First-principles data

| compound | system | functional | remark | bond length F-Al [Å] | bond length F-Al (to the adsorbate) [Å] |
|---|---|---|---|---|---|
| Al2O3 (amorphous, 7.2 surface F per nm²) | surface F atom (bonded to Al, and to Al of the adsorbate; 0.4 Å above the adsorbate-free surface's top heavy atom) beside intact adsorbed AlEt3, coverage = 0.90/nm2 | r²SCAN+rVV10 | one small patch, and a learned potential made the glass; the surface is metastable, as it has a lower form; partly dissociated, with a bond stretched by over 18%; a bond of the surface opens | 1.77 | 1.82 |